Simulation summary

HSE06 hybrid DFT gives Pt_Al in α-Al₂O₃ [R-3c] (charge +2, spin 1/2, about C1 symmetry, nucleus: Pt with 6 O at 1.90 to 1.98 Å, part of the defect and with the most spin) (remark: transition-metal guests' couplings missed their lab check; the orbital term is left out, and may be large) an axial component (A_∥ − A_iso)/2 of the ¹⁹⁵Pt hyperfine tensor of -170 MHz.